clean (111) facet of Pt, reaction [C4H9S]* + MoO2Cl2 → Cl* + [C4H9S]MoO2Cl at a full inhibitor layer of butanethiol (bound by BuSH → C4H9S* + ½ H2; 5.4 per nm²), less one molecule per cell,, surface cell area 1.67 nm², p = 10 Pa; transition-state theory on optB88-vdW//r2SCAN+rVV10 (remark: not checked against measurements; from a constrained structure, not a true saddle; the adsorbed precursor is ionized, so this holds only at about one per cell; the products lie above the transition state; the separated products may be too high; the top may be a constrained point on the way into the layer; with estimated vibrations); log10(net TOF / s⁻¹) at 250 °C, without competing reactions -8.1; log10(net TOF / s⁻¹) at 400 °C, without competing reactions -5.0; log10(net TOF / s⁻¹) at 550 °C, without competing reactions -3.1
dissociation of adsorbed COH into adsorbed CO and H on the Co/Si-terminated CoSi(100) surface; harmonic transition-state theory on optB88-vdW//rev-vdW-DF2 (remark: the same calculation in rev-vdW-DF2 missed its lab check on barriers; the saddle has no imaginary mode on a rigid slab; the saddle is mainly another motion than the bond's breaking); log10 of the forward rate constant in s⁻¹ at 200 °C 11.0; log10 of the forward rate constant in s⁻¹ at 300 °C 11.3; log10 of the forward rate constant in s⁻¹ at 400 °C 11.5; log10 of the backward rate constant in site⁻¹ s⁻¹ at 300 °C and unit coverages -5.5
Ir(111) surface carrying 3.9 adsorbed chlorine atoms per nm², with no termination before adsorption, reaction Cl(g) → Cl(surface), 0.76 nm² surface cell; r2SCAN+rVV10 (remark: this method missed its lab check); integral reaction energy at this coverage, averaged from zero coverage -3.30 eV
near-interface N dangling bond back-bonded to three Ga for Si₃N₄ on polar GaN faces, 0.8 Å into the GaN from interface 2, the N face, (000-1), of GaN against Si3N4, total charge 0, reaction: N• + H2 → N-H + H; r2SCAN+rVV10 (remark: one path at one site in one model; the released atom ends up bonded, not free; not checked against measurements); TS energy referenced to the separated reactants, neutral dangling bond and gas-phase H₂ 0.24 eV; energy of the separated products relative to the separated reactants -0.14 eV
perovskite phase of CaTiO₃, (110) film clamped to the lattice of SrRuO3, space group Pna21, pseudocubic axes a ≤ b; DFT-PBEsol (remark: the same calculation in PBEsol on the r2SCAN+rVV10 structure missed its lab check); optical relative permittivity parallel to a 6.13; relative permittivity at optical frequencies for E ∥ b 6.13; optical permittivity ε∞ along c 5.69
an O dangling bond (backed by three Hf) near the interface of amorphous HfO2 on monolayer WS2, 1.5 Å into the amorphous HfO2 from interface 2; HSE06+D3(BJ) (remark: one site in one model; shallow levels aren't counted; the defect moves or rebonds away from this site); stable defect charge at EF = EV of 1L-WS₂ 1 e; stable defect charge at EC − EF = 0 in 1L WS₂ -1 e
gas-phase dissociation PbMe → Pb + CH3; ωB97M-V//ωB97X-D3(BJ) (remark: not checked against measurements; an atom's spin-orbit lowering may be too small); bond dissociation energy (BDE) at 0 K 1.62 eV
a-Ta₂O₅ (4.7 OH/nm²), reaction O-H* + HfCl4 → O-HfCl3* + HCl (first ligand exchange), 1.27 nm² supercell; r2SCAN+rVV10 (remark: one patch of a glass that a learned potential made); ZPE contribution to Ea (from the adsorbed state) -0.14 eV; ΔZPE‡ relative to the separated reactants -0.13 eV; zero-point vibrational energy (ZPVE) correction to the adsorption energy prior to reaction 0.02 eV
IGZO (P2/m, no. 10), missing Zn atom (VZn), Ga and Zn ordered in rows, charge -2, atom: Ga with 5 O at 1.87 to 2.02 Å, 3.1 Å from the defect; PBEsol ΔSCF on r2SCAN geometries (remark: such values missed their lab check, which had only other elements); Ga 2p XPS chemical shift relative to the defect-free host -0.89 eV
amorphous In-Zn oxide (In:Zn = 1:5), O atom (bonded to 4 Zn; 3.63 Å from the defect) at interstitial H (charge -1; as H on metal; nearest metals Zn at 1.6 Å, Zn at 1.9 Å, Zn at 2.4 Å, Zn at 2.4 Å and Zn at 2.9 Å); DFT-r2SCAN (remark: such values missed their lab check; a learned potential made the glass; usually not the lowest form at this charge); nuclear quadrupole coupling constant C_Q of ¹⁷O -2.39 MHz; quadrupolar asymmetry 0.33
polar orthorhombic HfO₂ (space group 29) with cation-site Al at 6.25% and compensating O vacancies on 1.56% of the O sublattice, (111)-oriented film at -1% epitaxial strain, biaxial, one Hf₃₀Al₂O₆₃ special quasirandom structure, uniform switching through the Pbcm phase, oxygen ions passing through the cation planes; r2SCAN+rVV10; average relative displacement of anions and cations on polarization reversal 0.727 Å; path-averaged dynamical charge of the anion -2.03 e
In-Ga-Zn oxide (amorphous, 2:2:1 metal atomic ratio), O atom (bonded to 1 In, 1 Ga and 1 Zn at 1.89 to 2.05 Å), quenched sample no. 5, free of defects; r2SCAN with semicore states (remark: such values missed their lab check; a learned potential made the glass); nuclear quadrupole coupling constant C_Q of ¹⁷O 4.68 MHz
wurtzite ZnO (P63mc), Ca on Zn's site, neutral, 1e20 defects/cm³; r2SCAN + T-matrix and Boltzmann transport (remark: this method missed its lab check; the longest shear waves are probably too slow); ⟨τph-def⁻¹⟩ at 0.5 THz (mass difference only) 0.0018 ns⁻¹; ⟨τph-def⁻¹⟩ at 1 THz (mass difference only) 0.027 ns⁻¹
hafnium oxide (P2₁/c, no. 14), baddeleyite phase, a < b < c, β = 100°, equibiaxial tensile strain in the (010) plane, relaxed along the plane normal; DFT-r2SCAN; lowest phonon frequency at 4% biaxial strain (small-supercell wavevectors, translational modes excluded, negative if imaginary) 2.39 THz
polar Pca2₁ ZrO₂ with cation-site fractions of 3.12% Gd and 3.12% Ta, fully relaxed, one Zr₃₀GdTaO₆₄ SQS, uniform shift-across (SA) switching path through Pbcm, O passing through the cation planes; DFT-PBEsol (remark: the same calculation in r2SCAN+rVV10 missed its lab check; real films switch at far lower fields); intrinsic coercive field for forward switching, from the steepest slope of the energy path 14.5 MV/cm; intrinsic Ec from the steepest slope of the path (backward) 14.9 MV/cm
α-cristobalite SiO₂(101) surface with 4.9 single silanol groups per nm², O atom (in Cl2HHfO2; bonded to O and Hf; accepting an H bond from O) of the adsorbed product of the step O-HfCl3* + H2O2 → O-HfCl2(OOH)* + HCl (earlier: HfCl4 binds at O-H and loses Cl as HCl), coverage 0.61 × 10¹⁴ cm⁻²; r2SCAN ΔSCF on r2SCAN+rVV10 geometries (remark: its lab check passed, but had no case like this; the product may have lower forms; less sure, as electrons probably drifted into a level that the hole pulls down); O 1s core-electron binding energy (CEBE) from the adsorbate-free substrate's vacuum level on a scale anchored to one measured line 539.16 eV; O 1s binding energy shift relative to the substrate peak 1.19 eV; ΔBE_final(O 1s) vs. substrate peak -0.34 eV
gas-phase dissociation GeMe2(SiH3)⁻ → GeMe2 + SiH3⁻; ωB97M-V//ωB97X-D3(BJ) (remark: not checked against measurements; a structure keeps a stray imaginary mode); dissociation energy at 0 K 2.07 eV
H₃PO₄-induced splitting of GeH₂(OH)-TeGeH₃ (GeTe model cluster) at its Ge–Te bond under aqueous conditions, direct mechanism with no adduct intermediate, 3 additional explicit waters, etchant concentration 1 mol/L; r2SCAN-D4/SMD//B3LYP-D4 (remark: this method missed its lab check; the change with temperature is unreliable; the vibrations don't confirm a saddle); common logarithm of the transition-state theory (TST) rate per bond per second in 1 molar etchant at 80 °C 0.8; common logarithm of the transition-state theory (TST) rate per bond per second in 1 molar etchant at 160 °C 0.9
WO(OH) + H → WO + H₂O reaction with all species adsorbed on W(110); harmonic transition-state theory on rev-vdW-DF2 (remark: this method missed its lab check on barriers; the saddle is only one stage's, and another may be higher; DFT didn't follow the whole path); common logarithm of the rate constant of the forward reaction in s⁻¹ per site, at 200 °C and unit coverages -13.0; common logarithm of the rate constant of the forward reaction in s⁻¹ per site, at 300 °C and unit coverages -8.2; common logarithm of the rate constant of the forward reaction in s⁻¹ per site, at 400 °C and unit coverages -4.8; log10 of the backward rate constant in site⁻¹ s⁻¹ at 300 °C and unit coverages 9.8
thermal ALD of ruthenium on Ru(0001) with ruthenocene as the precursor and N₂O as the co-reactant, doses: 10 Pa for 2 s then 100 Pa for 10 s, with 5 s purges; a mean-field microkinetic model on r2SCAN+rVV10//rev-vdW-DF2 (worse than guessing on published processes) (remark: this model missed its lab check; the model has no sink for the precursor's carbon, so any that stays limits growth; no sign that the precursor is stable); upper edge of the ALD window within the scanned range of 50 to 400 °C 400 °C
ClF₃ on the bare (111) surface of bixbyite In₂O₃, coverage 0.56 per nm², reacted: split into F2Cl (on In and O) and F (on In), 1 Cl-F bond opened; r2SCAN+rVV10 (remark: not checked against measurements; other products may be lower); reactive adsorption energy from the gas (negative if exothermic) -4.12 eV
N on O's site in amorphous In-Ga-Zn oxide (In:Ga:Zn = 1:1:2), at an O site originally bonded to Zn at 1.98 Å, In at 2.11 Å, Zn at 2.13 Å, In at 2.21 Å, Fermi level at the conduction band minimum, against ½N2 and ½O2; DFT-HSE06 (remark: a learned potential made the glass; not checked against measurements, and a related check on crystals missed; one site in one model); formation energy in charge state +1 5.42 eV; formation energy in charge state -1 3.69 eV
gaseous OsS⁻, quartet, anion of: osmium monosulfide; ωB97X-D3(BJ); distance between Os and S 2.095 Å
reaction Co(CO)3(NO)(g) → Co(s) + 3 CO(g) + NO(g); rev-vdW-DF2 (remark: this method missed its lab check, putting depositions too far uphill); reaction energy (electronic) 3.87 eV; free energy change of the reaction at 200 °C, 1 bar of each gas 1.66 eV; free energy change of the reaction at 300 °C, 1 bar of each gas 1.24 eV; free energy change of the reaction at 400 °C, 1 bar of each gas 0.83 eV